heavily doped Si (Fd-3m) with V substituting for 1.56% of the host atoms (7.7×10²⁰ cm⁻³), periodic dopants in the neutral charge state, lattice vectors of the r2SCAN-relaxed undoped host, spin-orbit effects omitted
functional: HSE06 on r²SCAN geometries
remark: not checked against measurements; its carriers are neither clearly free nor bound; the valence band edge is ill-defined
mean energy of the lowest majority-spin V d level in the conduction band above the valence band edge: 1.43 eV
lower band edge of the lowest majority-channel V d resonance in the conduction band with respect to the VBM: 1.43 eV
upper edge of the lowest majority-spin V d band in the conduction band, above the VBM: 1.43 eV
occupied fraction of the lowest V d-derived majority-spin level inside the conduction band: 0.0 %
share on V of the lowest majority-spin V d level in the conduction band: 56 %

a free-standing (100) film of 6 cation layers cut from polar orthorhombic (Pca21) HfO2, polar axis c, 1×2 cell, bare, doped with 2 Dy for Hf and 1 O vacancy per 51 Å² cell, dopants in the outermost cation layer
functional: one-shot HSE06 on r²SCAN+rVV10 orbitals and geometries
remark: not checked against measurements; the doped film is only metastable
solution energy per Dy, taking up bixbyite Dy2O3 and giving off monoclinic HfO2: 0.150 eV per Dy

N on O's site with added H near the interface of amorphous Al2O3 on amorphous InGaZnO4, 6.5 Å into the amorphous InGaZnO4 from interface 1
functional: DFT (r2SCAN)
remark: one site in one model; the passivant doesn't stay bonded at the defect; its depth differs with its charge; this method missed its lab check
r(O-H) at charge +6: 0.974 Å
harmonic O-H bond-stretching frequency, q = +6: 3618 cm^-1
fundamental O-H stretch frequency (anharmonic), charge state +6: 3429 cm^-1
harmonic vibrational frequency of the O-D stretch, charge +6: 2634 cm^-1
O-D stretch frequency including anharmonicity, defect charge +6: 2533 cm^-1

ordered Mg0.125Zn0.875Se (F-43m, #216), substitutional Hf on the Mg site, alloy with an ordered atomic arrangement
functional: hybrid DFT (HSE06)
d_min(Hf–Se), q = +2: 2.52 Å
off-centre displacement of the Hf atom at charge +2: 0.03 Å
d_min(Hf–Se), q = +1: 2.58 Å
off-centre displacement of the Hf atom at charge +1: 0.02 Å

amorphous In-Ga oxide (In:Ga = 1:2), In atom (with a share of the trapped electrons; neighbours O at 2.09, 2.22, 2.28 and 2.32 Å; nearest metal In at 2.69 Å; 5.01 Å from the defect) at interstitial H (charge -1; as a hydroxyl; nearest metals Ga at 2.4 Å, Ga at 2.6 Å, In at 2.7 Å, Ga at 2.9 Å and In at 2.9 Å)
functional: LAK on r²SCAN geometries
remark: such values missed their lab check, which had only other elements; a learned potential made the glass; metals trap two of the electrons, and in HSE06 such forms are almost never as stable as charge +1; includes a lasting rearrangement of the glass
nuclear quadrupole interaction constant C_Q(¹¹⁵In): -375 MHz
EFG tensor asymmetry: 0.43

reaction 6 AlH3(N(CH3)3)(g) + WCl6(g) → W(s) + 6 AlCl(g) + 6 N(CH3)3(g) + 9 H2(g)
functional: optB88-vdW//rev-vdW-DF2
remark: this method missed its lab check, putting depositions too far uphill
electronic energy of reaction: 4.24 eV
ΔG_rxn (200 °C, each gas at 1 bar): -5.39 eV
ΔG_rxn (300 °C, each gas at 1 bar): -7.25 eV
ΔG_rxn (400 °C, each gas at 1 bar): -9.12 eV

amorphous In-Ga oxide (In:Ga = 1:1), Ga atom (bonded to 4 O; 3.58 Å from the defect) at interstitial H (charge +1; as a hydroxyl; nearest metals Ga at 2.5 Å, In at 2.6 Å, Ga at 2.6 Å, Ga at 2.7 Å and In at 2.8 Å)
functional: DFT (r2SCAN)
remark: such values missed their lab check; a learned potential made the glass; includes a lasting rearrangement of the glass
quadrupole interaction constant C_Q of the ⁷¹Ga nucleus: 13.6 MHz
EFG tensor asymmetry: 0.87

amorphous ternary oxide containing indium and zinc in a mole ratio of 1 to 3, O atom (bonded to 4 Zn; 3.84 Å from the defect) at an O vacancy with one H 2.4 Å away (charge -1; as H on metal; the missing O was bonded to 1 In and 3 Zn; the metals nearest to the vacant site are In at 1.7 Å, Zn at 1.8 Å, Zn at 2.0 Å, Zn at 2.3 Å and In at 3.3 Å)
functional: HSE06 on r²SCAN geometries
remark: such values missed their lab check; a learned potential made the glass; it may ionize in a larger cell; metals trap two of the electrons, and in HSE06 such forms are almost never as stable as charge +1
¹⁷O NMR quadrupolar coupling parameter C_Q: 3.85 MHz

a-SiO2 surface at a coverage of 4.1 OH/nm², band of the Si-O stretch of OH bonded to Si (mixed with the bend of OH bonded to Si; motion of the slab's own bonds; the higher in wavenumber of 2 such; one mode per cell) at the reacting site before the step O-H* + O-SiCl3* → (O)2SiCl2* + HCl (earlier: SiCl4 binds at O-H and loses Cl as HCl), simulation cell of 1.5 nm²
functional: DFT-PBEsol
remark: not checked against measurements; one small patch, and a learned potential made the glass
infrared intensity per cell for polarization perpendicular to the surface: 38 km/mol

C occupying an interstitial site under the Si-terminated (021) face of C49-TiSi2, axes a < c < b, 1.2 C atoms/nm², most stable site up to 2.37 Å deep
functional: rev-vdW-DF2
remark: the real surface would probably be partly covered by its own adatoms
maximum atomic displacement d_max in the host: 0.24 Å
host strain energy E_strain: 0.62 eV

amorphous ternary oxide containing gallium and zinc in a mole ratio of 1 to 1, O atom (bonded to 2 Ga and 1 Zn; 2.61 Å from the defect) at an O vacancy holding one H (charge +1; as H on metal; the missing O was bonded to 1 Ga and 3 Zn; nearest metals Zn at 2.0 Å, Zn at 2.0 Å, Ga at 2.1 Å, Zn at 2.1 Å and Ga at 3.2 Å)
functional: LAK on r²SCAN geometries
remark: such values missed their lab check; a learned potential made the glass
¹⁷O NMR quadrupolar coupling parameter C_Q: 5.32 MHz

periodic (111) heterostructure of alternating B1-phase MgO and ZnO layers, stress-free R-3m phase, 3/1 cation-plane repeat, pseudocubic a ≤ b ≤ c, monodomain, clamped (constant strain) at 0 K
functional: DFT (LDA)
remark: not checked against measurements; r2SCAN+rVV10 misses the rise in permittivity seen in real (Be,Mg)O films
out-of-plane dielectric constant between fields of ±1 MV/cm: 11.2
field-induced out-of-plane polarization at 1 MV/cm: 0.90 μC/cm²
W_st (1 MV/cm, E ⊥ layers): 0.45 J/cm³

bond scission of adsorbed HCO that gives CO* and H* on iridium (100)
functional: harmonic transition-state theory on r²SCAN+rVV10//rev-vdW-DF2
remark: the same calculation in rev-vdW-DF2 missed its lab check on barriers; the saddle is mainly another motion than the bond's breaking
log10 of the forward rate constant in s⁻¹ at 200 °C: 5.7
log10 of the forward rate constant in s⁻¹ at 300 °C: 7.2
log10 of the forward rate constant in s⁻¹ at 400 °C: 8.3
common logarithm of the rate constant of the back reaction in s⁻¹ per site, at 300 °C and unit coverages: -3.5

reaction SiH2Cl2* → SiHCl2* + H* on Si-terminated NbSi2(10-12) precovered with 7.8 CH3 per nm², A = 1.53 nm²
functional: harmonic transition-state theory on optB88-vdW//rev-vdW-DF2
remark: the same calculation in rev-vdW-DF2 missed its lab check on clean surfaces' barriers; the surface itself rearranges; it may split as it lands; the layer rearranges into a higher form than its reference, and a lower one may exist; may include a further rebuilding of the surface; the barrier may be far too high, as the top wasn't joined to the reactant; no saddle, as the path falls straight to the products
log10 of the forward rate constant in s⁻¹ at 200 °C: 0.5
log10 of the forward rate constant in s⁻¹ at 300 °C: 2.2
log10 of the forward rate constant in s⁻¹ at 400 °C: 3.5

NbN (Fm-3m, #225), uniaxial strain ε_zz, z ⊥ (100), ε_xx = ε_yy = ε_xy = 0
functional: DFT (r2SCAN)
remark: in r2SCAN the structure is unstable, or nearly so, even before it's strained
ΔV/V_0 at 18% tensile strain: 18.0 %

LaCl3 (10-10) surface, ligand transfer Cl* + Sn(acac)2 → acac* + SnCl(acac), which hands acac to a top La atom (originally bonded to 8 Cl), cell area 1.96 nm²
functional: HSE06-D3(BJ)//r²SCAN+rVV10
remark: r2SCAN+rVV10 missed its lab check on barriers; a more strongly bound state lies off this path
largest cumulative energy rise from any state to a later one on the reaction and desorption pathway: 1.02 eV

Si(100)-(2×1), with one H on each dimer atom, reaction Si-H* + MgCp2 → Si-C5H5* + MgH(C5H5) (ligand's swap with surface hydrogen), 1.18 nm² cell
functional: r²SCAN+rVV10
remark: its k-points omit Γ, so the gap may be too wide
lowest unoccupied orbital energy of the slab on the vacuum scale after the step, once any gaseous product has left: -3.49 eV

MoOCl4-then-SiH3Cl thermal ALD of MoSi2 on Mo/Si-terminated tetragonal MoSi2 (110), doses: 10 Pa for 2 s then 100 Pa for 10 s, with 5 s purges
functional: a mean-field microkinetic model on RPBE//rev-vdW-DF2 (worse than guessing on published processes)
remark: this model missed its lab check; some by-products' volatility is assumed; no growth of MoSi2; that may be false, as this functional puts deposition too far uphill; the amount may depend on the film's assumed reach
net GPC (Mo, 200 °C): 0.00 atoms/nm²
net GPC (Si, 200 °C): 0.00 atoms/nm²

MoOF4 adsorbed on Mo(110) precovered with 23.2 B per nm², 1.12 nm² cell
functional: r²SCAN+rVV10//rev-vdW-DF2
remark: the same calculation in rev-vdW-DF2 missed its lab check on clean surfaces
adsorption energy E_ads (negative = bound): -0.78 eV

In2O3:F (Ia-3, [F] = 4.8×10²⁰ cm⁻³, 1.04% of O sites), periodic dopants in the neutral charge state, lattice vectors of the r2SCAN-relaxed undoped host, spin-orbit effects omitted
functional: DFT (r2SCAN)
remark: the same calculation in HSE06 missed its lab check
Burstein–Moss shift of the undoped host at the same electron concentration in the rigid-band approximation: 0.854 eV
electron optical mass (pristine host, rigid-band model, same carrier concentration): 0.329 m_e
unscreened plasmon energy of the undoped host at matched electron density in the rigid-band approximation (RBA): 1.41 eV

amorphous 2:1:1 indium-gallium-zinc oxide, O atom (neighbours Zn at 1.96 Å (which has 4 O), In at 2.12 Å (6 O), In at 2.22 Å (6 O), In at 2.32 Å (5 O); 2.15 Å from the defect) at an O vacancy (charge 0; the missing O was bonded to 3 In and 1 Zn; nearest metals In at 1.8 Å, Zn at 2.1 Å, In at 2.3 Å, In at 2.3 Å and Ga at 3.3 Å), 1 eV line broadening, absolute energy scale set by the measured peak of ZnO
functional: r²SCAN with half a core hole
remark: not checked against measurements; a learned potential made the glass
O K-edge absorption cross section at the 1st of 3 peaks: 1.05 Mb
O K-edge absorption cross section at the 2nd of 3 peaks: 0.85 Mb
O K-edge absorption cross section at the 3rd of 3 peaks: 0.47 Mb

AlN, N self-interstitial, net spin moment: 1 μB for charge +2, 2 μB for charge +1
functional: hybrid DFT (HSE06)
remark: such values missed their lab check
free-to-bound emission linewidth at 0 K (electron capture in charge state +2): 0.62 eV

initially bare Cu(100), after adsorbing 7.9 S per nm², reaction S(g) → S(surface), 1.01 nm² cell
functional: RPBE//r²SCAN+rVV10
remark: r2SCAN+rVV10 missed its lab check
mean energy change of the reaction on going from zero to this coverage: -3.76 eV

combined attack by H3PO4(aq) and H3O⁺(aq) on the SiON model cluster Si(NH2)3-OSiH3 with rupture of the Si–O bond, 3 additional explicit water molecules, 1 M preassociated etchant, associative pathway
functional: ωB97M-V/SMD//B3LYP-D4
remark: this method missed its lab check
Gibbs free energy of the reactant complex relative to the separated reactants at 25 °C: -24.3 kJ/mol
free energy of the Si–O bond-forming transition state TS1 relative to the isolated reactants at 25 °C: -4.6 kJ/mol
Gibbs free energy at 25 °C of adduct intermediate Int1 referenced to the infinitely separated reactants: -99.3 kJ/mol
Gibbs energy ΔG at 25 °C of transition state 2 (2 hydrogen transfers) referenced to infinitely separated reactants: -71.7 kJ/mol
Gibbs energy ΔG of the 2nd intermediate (addition complex) relative to the infinitely separated reactants at 25 °C: -83.0 kJ/mol
third transition-state free energy at 25 °C for silicon–oxygen bond formation with hydrogen transfer, referenced to infinitely separated reactants: -71.7 kJ/mol

the aqueous conversion of [BaF(H2O)7]⁺ (square antiprismatic, singlet) to [BaF(H2O)6]⁺ (pentagonal bipyramidal, singlet), balanced by liquid water
functional: ωB97M-V/SMD//B3LYP-D4 with 12 explicit outer waters and a learned potential's vibrations
remark: not checked against measurements; unsure by about 10 kJ/mol
ΔG° at 25 °C: 18.0 kJ/mol

O vacancy with added F near the Si4O5N2/Si(001) interface, 1.5 Å into the a-Si4O5N2 from interface 1
functional: HISS
remark: one site in one model; the passivant doesn't stay bonded at the defect; the same calculation in HSE06 missed its lab check
(+1/-1) charge transition level above the Si VBM: 1.04 eV

(100) HfF4 with one additional HfF4 unit, reaction Hf* + 4 F* + 4 H2(g) → HfH4(g) + 4 HF(g) at the added Hf atom (originally bonded to 6 F), cell area 1.52 nm²
functional: ωB97M-V//r²SCAN+rVV10
remark: r2SCAN+rVV10 missed its lab check on which materials etch
overall reaction energy, normalised to the number of atoms removed: 11.18 eV

thermal ALD of Ru on Ru(0001) from RuF5, then H2, doses: 10 Pa for 2 s then 100 Pa for 10 s, with 5 s purges
functional: a mean-field microkinetic model on rev-vdW-DF2 (worse than guessing on published processes)
remark: this model missed its lab check; by-products leave only because the model's crowding weakens their binding; self-limited growth; the outcome rests on a by-product's vapour pressure, which is very unsure
net GPC (Ru, 100 °C): 0.69 atoms/nm²

ZnO, substitutional Mn on the Zn site, defect conc. 1E20/cm3, q = +1, 4 unpaired e⁻, excl. free-carrier scattering
functional: r²SCAN + T-matrix and Boltzmann transport
remark: this method missed its lab check on dopants that give free carriers; leaves out scattering by the defect's spin or reorientation; the longest shear waves are probably too slow
average phonon-defect scattering rate at 0.5 THz due to the mass difference only: 0.00031 ns⁻¹
average phonon-defect scattering rate at 1 THz due to the mass difference only: 0.0047 ns⁻¹

H_Al defect 2.4 Å below the Al(111) surface, H against the vacancy wall, formation of the vacancy counted
functional: RPBE on rescaled rev-vdW-DF2 geometries
remark: the same calculation in rev-vdW-DF2 missed its lab check on pure metals
defect formation energy of substitutional H at Al site, referenced to gaseous ½ H2 and elemental solid Al: 1.17 eV
energy of segregation from the corresponding site 4.7 Å deep to this site (negative if favorable): 0.07 eV

O vacancy near the interface of SiO2-on-Si(001) (structure model 2), 1.4 Å into the Si from interface 1, total charge 0, reaction: Si-Si + H2S → Si-SH + H-Si
functional: HISS + transition-state theory with a kT/h prefactor
remark: one path at one site in one model; may include a change elsewhere in the stack; not checked against measurements
order of magnitude, log10(k/s⁻¹), of the forward rate with zero-point vibrational energy correction at 125 °C: -2.7
order of magnitude, log10(k/s⁻¹), of the forward rate with zero-point vibrational energy correction at 400 °C: 3.9
decadic logarithm of the ZPVE-corrected rate constant of the reverse reaction in s⁻¹ at 125 °C: -10.7
decadic logarithm of the ZPVE-corrected rate constant of the reverse reaction in s⁻¹ at 400 °C: -0.8

C_O-H complex near the a-Al2O3/a-InGa3Zn2O8 interface, 1.0 Å into the a-InGa3Zn2O8 from interface 1
functional: hybrid DFT (HSE06)
remark: one site in one model; the passivant doesn't stay bonded at the defect; its depth differs with its charge
net spin magnetic moment in charge state +6: 1 Bohr magnetons
maximum Hirshfeld spin moment on a single atom (C), charge state +6: 0.33 Bohr magnetons